Re at the Σ3 (112)[1-10] symmetric tilt grain boundary of bcc Mo, substituting on the most compressed Mo site, one solute atom per 0.73 nm²
functional: DFT-r2SCAN
remark: this method missed its lab check
segregation energy ΔE_seg from a bulk Mo substitutional site (negative if bound): -0.08 eV